Calculated properties

Pd14NiSb (space group Amm2) / r2SCAN with spin–orbit coupling / magnetic anisotropy constant 0.033 MJ/m³ / magnetic anisotropy energy 0.049 meV per magnetic atom
IrRu5V2 (space group Amm2) / r²SCAN / field gradient Vzz (Ir) -1.27 ×10²¹ V/m² / field gradient's asymmetry (Ir) 0.24 / quadrupole coupling size (Ir) 25.1 MHz / highest NQR line (Ir) 12.6 MHz
CuAu-ordered AlGaAs2, interstitial aluminum (Al_i) / HSE / transition level above valence band (+3/+1) 0.35 eV / transition level below conduction band (+3/+1) 1.49 eV
GaAuMn (space group P-6m2), gold-197 Mössbauer spectra / r²SCAN / field gradient's asymmetry (Au) 0.00
BaSe2S (space group P-421m) / r2SCAN+rVV10 and r2SCAN / hole polaron mass 3.4 m_e
NiLa3Si2 (space group Pnma) / r²SCAN / net moment 0.00 μB per atom
Al5Ru4Mn (space group P4/mmm) / r2SCAN with spin–orbit coupling / orbital moments (spins along c, Mn) 0.017 μB / orbital moments (spins along a, Mn) 0.020 μB
Li3Pt3O8 (space group R-3m) / r²SCAN / theoretical band gap 0.00 eV
RuPSe (space group P21/c), substitutional chlorine impurity at the selenium site (Cl_Se) / DD-RSH-CAM / transition level above valence band (+1/0) 0.13 eV / transition level below conduction band (+1/0) 0.49 eV / transition level above valence band (0/-1) 0.44 eV / transition level below conduction band (0/-1) 0.18 eV
FeNi2Pt (space group I-4m2) / r²SCAN / field gradient Vzz (Pt) -0.93 ×10²¹ V/m² / field gradient's asymmetry (Pt) 0.00
CaFe2O4-type Y2SrO4 / r²SCAN / hole Frohlich coupling 5.09 / hole polaron binding 348 meV
Ga9Au2Ca3 (space group Immm) / r²SCAN / field gradient Vzz (Au) -7.02 ×10²¹ V/m² / field gradient's asymmetry (Au) 0.46 / quadrupole coupling size (Au) 92.8 MHz / highest NQR line (Au) 48.0 MHz
V3CrS6 (space group P6322) / r2SCAN with spin–orbit coupling / magnetic anisotropy constant -0.076 MJ/m³ / magnetic anisotropy energy -0.019 meV per magnetic atom
Pt9Mn2As (space group P4/mmm) / r2SCAN with spin–orbit coupling / orbital moments (spins along c, Mn) 0.021 μB / orbital moments (spins along [110], Mn) 0.022 μB / orbital moments (spins along [110], As) 0.006 μB
Sr3Sb2Te2S4 (space group R-3m) / r2SCAN+rVV10 and r2SCAN / hole polaron mass 2.8 m_e
monolayer BiOI on NbN(100) / r2SCAN+rVV10 with HSE06 band edges (remark: this method failed a lab check: a barrier's change between two contacts, against spectra) / electron barrier -0.882 eV
HfGe2O6 (space group C2/c), Sb on Ge's site, in the growth that favours it most / r2SCAN with HSE06 band edges / formation energy with Fermi level in mid gap 1.07 eV
Cu3Ga3Te4Se2 (space group C2), neutral Ga vacancy, site 4c at 0.12 1.0 0.86, Ga-rich / r2SCAN+rVV10 / unrelaxed formation energy 2.46 eV
SnTiRh2 (space group I4/mmm) / MS2 / lattice constant a 4.094 Å / lattice constant c 7.327 Å
Pn-3m Cu2O (110) covered by Fm-3m Ni (110) / r2SCAN+rVV10 / interface dipole 0.12 eV
La2Ti2O5Se2 (space group C2/m), electrons / r2SCAN with spin–orbit coupling (remark: The undoped crystal's own electrons and holes change the coefficient by 10 μV/K or more up to 10¹⁹ per cm³ at 900 K, and the second set's often at heavier doping and lower temperature too. Those values hang on the gap, and on giving electrons and holes the same relaxation time. r2SCAN usually makes a gap too narrow. HSE06 gives these bands a gap of 1.50 eV) / highest power factor over relaxation time (with a coefficient of at least 100 microvolt per K, 300 K) 5.1 ×10¹⁰ W/(m K² s)
IrInScO6 (space group P-31c) / r2SCAN with spin–orbit coupling / magnetic anisotropy constant 6.80 MJ/m³ / magnetic anisotropy energy 4.5 meV per magnetic atom
Ba2Mn(PO4)2 (space group P21/c), at 300 K / r2SCAN+U / heat capacity weighted anharmonic linewidth percent of frequency 4.9
BaCaFe4O8 (space group P-31m) / r2SCAN with spin–orbit coupling / magnetic anisotropy constant 0.11 MJ/m³ / magnetic anisotropy energy 0.034 meV per magnetic atom